Ca2ZnTeO6 (space group R3) | DFT-PBEsol | lattice constant a: 5.545 angstrom | unit-cell parameter c: 13.46 angstrom
IrCo11 (space group P-6m2) | DFT-PBEsol | lattice constant a: 2.509 angstrom | unit-cell parameter c: 23.89 angstrom
Sc4AuZn3 (space group P4/mmm), Mg(Zn) (site 3 of 3), substitution level 1/12 | DFT-r2SCAN | lattice constant a: 4.751 angstrom | unit-cell parameter c: 6.691 angstrom | mean distance between the dopant and its 8 nearest neighbours: 2.984 angstrom | change in average atomic volume: 1.268 %
BaGa5 (space group P6/mmm) | DFT-r2SCAN | lattice constant a: 4.578 angstrom | unit-cell parameter c: 7.412 angstrom | mass per unit volume: 5.999 g/cm3 | average nearest-neighbor distance ⟨dNN⟩: 2.846 angstrom | closest atom–atom distance: 2.643 angstrom
magnesium carbodiimide (MgCN2) (space group R-3m), Ga(Mg), doped with 6.25% gallium | DFT-r2SCAN | lattice constant a: 3.267 angstrom | unit-cell parameter c: 14.14 angstrom | mean distance between the dopant and its 6 nearest neighbours: 2.225 angstrom | change in average atomic volume: 0.279 %
Cd2HgSSe2 (space group P3m1), As(Se) (next to 1 Cd and 3 Hg), substitution level 1/8 | DFT-r2SCAN | lattice constant a: 4.262 angstrom | unit-cell parameter c: 10.57 angstrom | mean distance between the dopant and its 4 nearest neighbours: 2.572 angstrom | change in average atomic volume: -0.610 %
HfSn2S6, In(Sn) in a sheet, substitution level 1/8 | DFT-r2SCAN | lattice constant a: 6.360 angstrom | thickness d from the bottommost to the topmost atom: 2.957 angstrom | mean distance between the dopant and its 6 nearest neighbours: 2.632 angstrom | relative variation of the area per atom: -0.260 %
Sr2AuGe3 (space group Fmmm), Zn(Ge) (site 2 of 2), substitution level 1/12 | DFT-r2SCAN | lattice constant a: 8.657 angstrom | b lattice parameter: 9.209 angstrom | unit-cell parameter c: 15.07 angstrom | mean distance between the dopant and its 3 nearest neighbours: 2.459 angstrom | change in average atomic volume: -0.041 %